DFT-PBEsol gives the (100) face of monoclinic Ni2Ge3O8 (C2/m) (film thickness 9.4 Å) a magnetic moment of 0.31 μB per atom.
DFT-HSE06 predicts that the (100) face of orthorhombic Pt-Cu-Al compound Pt4CuAl3 (Fmmm) (film thickness 7.9 Å) (remark: doubtful: it includes the strain energy of another functional's geometry) has a surface energy γ of 1.75 J/m².
DFT-PBEsol gives Pb substituting for Ga (site 1 of 6) in InGa6P7 (R3m) (1 in 18) (remark: doubtful: it relaxed to a cell whose proportions differ from the given one's by over 8%) a calculated largest energy gap near the Fermi level of 0.585 eV and a calculated E_gap (HOMO-LUMO) of 0.000 eV.
DFT-HSE06 predicts that cubic Fe-Rh-Pd-Zn compound FeRhPdZn (F-43m) has a magnetic moment of 1.08 μB per atom.
DFT-r2SCAN gives a neutral Ga-site vacancy (VGa) (site 2 of 2) in triclinic Ga2HgSe3Te (P1) (35 atoms/cell) a net spin magnetic moment per cell of 1 Bohr magnetons and a maximum atom-resolved spin moment of 0.304 Bohr magnetons.
PBEsol+DMFT predicts that La3CoGa3Ge2 (P31m) has a largest screened d-shell local moment in the paramagnetic phase of 0.304 Bohr magnetons and a largest instantaneous d-shell moment m_inst of 1.486 Bohr magnetons.
DFT-PBEsol predicts that the (010) face of monoclinic CsPdTe (cesium palladium telluride) (C2/m) (film thickness 6.9 Å) has a surface energy γ of 0.61 J/m².
SG4 predicts that a substitutional Sb impurity at the Sn site (SbSn) in monoclinic GeSi5C5Sn (Pm) (substituted fraction x = 1/4) has a DOS within ~0.4 eV of E_F of 0.105 states/eV per atom.